* Ti5CN3 [R3]: DFT (PBEsol) elastic shear modulus 148 GPa, E 366 GPa
* PtTe5 [P-3m1]: r2SCAN+D4 elastic shear modulus 21 GPa, E 52 GPa
* Ga$_2$AlN$_3$ [No. 44]: r2SCAN meta-GGA elastic shear modulus 119 GPa, E 297 GPa
* eta-TiNi3 [P63/mmc]: r2SCAN meta-GGA elastic shear modulus 108 GPa, E 277 GPa
* HfMoGa$_6$ [No. 65]: r2SCAN meta-GGA elastic shear modulus 87 GPa, E 214 GPa
* vanadium(II) phosphate [No. 166]: r2SCAN+U elastic shear modulus 89 GPa, E 225 GPa
* Ni$_{16}$CoSi$_7$O$_{32}$ [No. 1]: r2SCAN+U elastic shear modulus 80 GPa, E 205 GPa
* CaZr$_3$C$_2$N$_2$ [No. 166]: r2SCAN meta-GGA elastic shear modulus 151 GPa, E 361 GPa